Calculated properties

[PBEsol on HSE06 geometries] wurtzite AlN [P63mc], Li on Al's site next to S on N's site, charge +2, spin 3/2, about C3v symmetry, nucleus: Al with 4 N at 1.85 to 1.94 Å and 1 Li at 2.58 Å, 1.94 Å from the atom with the most spin, mean of 3 alike (remark: the ground state is unsure): ²⁷Al nuclear quadrupole coupling constant (NQCC) = 7.34 MHz, local spin population from Voronoi analysis = 0.006 electrons
[r2SCAN on HSE06 geometries] alpha-alumina [R-3c, no. 167], Tc at the Al position, charge -1, spin 1/2, about C3 symmetry, nucleus: Al with 6 O at 1.81 to 1.99 Å, 3.52 Å from the atom with the most spin, mean of 3 alike: ²⁷Al nuclear quadrupole coupling constant (NQCC) = -4.33 MHz, local spin population from Voronoi analysis = 0.000 electrons
[hybrid DFT (HSE06)] hexagonal La2O3 [P-3m1], Al on La's site next to Zr on La's site, charge 0, spin 1/2, about Cs symmetry, nucleus: Al with 4 O at 1.78 to 1.84 Å, 1 Zr at 3.12 Å and 2 La at 3.23 Å, part of the defect, 3.12 Å from the atom with the most spin (remark: this charge is never the stable one): ²⁷Al nuclear quadrupole coupling constant (NQCC) = 10.1 MHz, asymmetry parameter of the electric-field-gradient (EFG) tensor = 0.17, local spin population from Voronoi analysis = 0.009 electrons, net s-electron spin within the atom's projector augmented-wave sphere = 0.005 electrons, PAW-sphere p spin population of the atom = 0.001 electrons, N_d↑ − N_d↓ in the atom's PAW sphere = 0.002 electrons
[DD-PBE0 on HSE06 geometries] rutile SnO2 [P42/mnm], Al on Sn's site next to Ta on Sn's site, charge +1, spin 1/2, about Cs symmetry, nucleus: Al with 6 O at 1.91 to 2.11 Å, part of the defect, 2.03 Å from the atom with the most spin: ²⁷Al nuclear quadrupole coupling constant (NQCC) = 5.20 MHz, local spin population from Voronoi analysis = -0.008 electrons